Calculated properties

monoclinic Ca3Ir2C in C2/c, no. 15, (131) slab, terminated by Ca3IrC over Ir by r2SCAN => out-of-plane displacement of outer iridium atoms (positive away from the slab centre) -0.27 Å, out-of-plane displacement of outer carbon atoms (positive away from the slab centre) -0.10 Å
C3H9F6N3O2V2 in P2221, neutral H vacancy, site 4e at 0.31 0.12 0.34, H-rich by r2SCAN+U+rVV10 => net magnetic moment change Δμ 1 Bohr magnetons
monoclinic TiGe2O6 in C2/c, no. 15, Ti self-interstitial, optimal growth conditions for forming the defect by r2SCAN with HSE06 band edges (remark: further charges may be stable) => defect formation enthalpy with the Fermi energy at midgap -0.29 eV
monoclinic SrMo3O6(PO4)2 in P2_1/m, no. 11, (001) slab, terminated by O over O and O by r2SCAN+U => out-of-plane displacement of outer oxygen atoms (positive away from the slab centre) 0.05 Å